Simulation summary

Sr5CaSe6(10-1) in C2/m, top layer Sr5CaSe6, then Sr5CaSe6 by r²SCAN+rVV10 -> surface energy 0.52 J/m2